At the SOGGA level, the (100) surface of Sc5SnTe5 (C2/m) (12.2 Å film) shows an electron work function of 3.9 eV.
At the PET-OMat-S (machine-learned potential) level, rhombohedral CoCu6 (R-3m, No. 166) shows a volume per atom of 12 Å³/atom.
At the DFT-PBEsol level, an Au atom occupying a Ni lattice site (site 3 of 4) in tetragonal Hf2Ni9Al (P4/mmm, No. 123) (sublattice concentration 1/36) shows a density of electronic states g(E) within roughly 0.4 eV on either side of the Fermi level of 0.618 states/eV per atom.
According to DFT-HSE06, orthorhombic Cd4PbSn3S8 (Pmm2, No. 25) (remark: doubtful: it includes the strain energy of another functional's geometry) has an energy of mixing ΔE_mix (reference states: Pb5Sn3S8 and Cd5Sn3S8, both in space group Pmm2) of -4.684 meV per atom.
At the DFT-r2SCAN level, a Ni atom occupying a Cu lattice site (site 4 of 4) in trigonal CoCu (P3m1, No. 156) (25% Ni-doped) shows a length of lattice vector a of 2.487 Å, a c-axis lattice parameter of 16.38 Å, a mean dopant–neighbour distance over the 12 closest atoms of 2.490 Å and an atomic volume change ΔΩ/Ω0 of -1.315 %.
According to DFT-PBEsol, Te substituting for S in a sheet of InBiS (1 in 12) has an EA of 3.6 eV.
At the r²SCAN+D3(BJ) level, monoclinic PtGeS4 (P2/m, No. 10) shows a volume per atom of 19 Å³/atom.
At the DFT-r2SCAN level, the (0 0 1) facet of cubic TaSn (P2_13, No. 198) (8.1 Å thick film) shows an average nearest-neighbor distance of 2.758 Å, a film thickness (nucleus to nucleus) of 6.934 Å and a minimum distance between any two atoms of 2.672 Å.
At the PET-OMat-S (machine-learned potential) level, tetragonal Cu4MnSe4 (I-42m, No. 121) shows a volume per atom of 20 Å³/atom.
At the HISS level, the (101) surface of Cd2GeSe4 (I-42m) (15.7 Å film) shows a calculated band gap of 2.8 eV.
At the PBEsol+SOC level, the (001) surface of NpSi (Cmcm) (17.0 Å film) shows an electron work function of 4.2 eV.
At the DFT-r2SCAN level, the (1 0 0) facet of orthorhombic Mg2HgZn2Te5 (Imm2, No. 44) (4.4 Å thick film) shows an EA of 3.2 eV.
At the mBEEF level, a Hg atom occupying an Al lattice site in Nb2AlC MAX phase (sublattice concentration 1/8) (remark: doubtful: it includes the strain energy of another functional's geometry) shows a ΔE_sub of 1.0 eV.
At the DFT-PBEsol level, the (0 1 0) facet of orthorhombic Pt5NiGe4 (Amm2, No. 38) (3.5 Å thick film) shows an EA of 4.9 eV.
At the SevenNet-0+D3(BJ) (machine-learned potential) level, Li2TeCl6 (P-31m) shows a lowest q = 0 optical phonon frequency ν_opt (minus sign if imaginary) of 70.54 1/cm.
According to DFT-PBEsol, monoclinic ordered CaS0.8Se0.2 (C2/m, No. 12) has a hole effective mass (harmonic mean over directions) of 0.494 m_0.